1. free-standing (111) slab of nonpolar orthorhombic (Pbcn) ZrO2 with 5 cation layers, indexed on a 5.0 × 5.6 × 5.2 Å cell, with 1 HF taken up on each face per 48 Å² cell: r2SCAN+rVV10 (remark: not checked against measurements; the Pbcn crystal isn't quite a minimum; it may have no barrier to the lower form; only metastable) surface energy (mean of both faces, relative to the crystal and free HF at 0 K) 0.70 J/m2, energy relative to the bulk monoclinic (P21/c) phase and free HF at 0 K 351.8 meV per cation, energy change from the bare film (per HF taken up, negative if favorable) -2.523 eV, energy above the lowest structure found for this film 68 meV per cation
2. a free-standing (001) film of 6 cation layers cut from polar orthorhombic (Pca21) HfO2, polar axis c, with 4 H2O taken up on each face and 1 × (H⁺ taken off on the positive face and H⁺ added on the negative face) per 26 Å² cell: r2SCAN on r2SCAN+rVV10 geometries (remark: not checked against measurements) surface energy (mean of both faces, relative to the crystal and free H2O at 0 K) -0.99 J/m2, energy relative to the bulk monoclinic (P21/c) phase and free H2O at 0 K -208.6 meV per cation, energy of the crystal that it was cut from relative to the bulk monoclinic (P21/c) phase 61.7 meV per cation
3. a free-standing (110) film of 12 cation layers cut from monoclinic (P21/c) Hf0.5Zr0.5O2, Hf and Zr in alternate planes, bare: LDA on r2SCAN+rVV10 geometries (remark: not checked against measurements) surface energy (mean of both faces) 1.64 J/m2, energy relative to the bulk monoclinic (P21/c) phase 326.6 meV per cation, energy of the crystal that it was cut from relative to the bulk monoclinic (P21/c) phase 0.3 meV per cation, magnitude of the difference between its faces' vacuum levels 0.08 eV